We ran rev-vdW-DF2 on V2WMoTe8 [P3m1] and found that its lattice parameter a is 3.559 Å, its lattice constant c is 27.61 Å, its D_calc is 7.691 g/cc, its mean nearest-neighbor separation is 2.717 Å, its minimum first-shell coordination distance d_min of W is 2.740 Å and its d_max from W to its first coordination shell is 2.741 Å.
When Ba2ZrTiO6 [P4/mmm, tetragonal] is calculated with GGA-PBE, the lattice parameter a is 4.153 Å, the lattice constant c is 8.235 Å, the D_calc is 5.960 g/cc, the mean nearest-neighbor separation is 2.200 Å, the minimum first-shell coordination distance d_min of O is 1.962 Å and the d_max from O to its first coordination shell is 2.155 Å.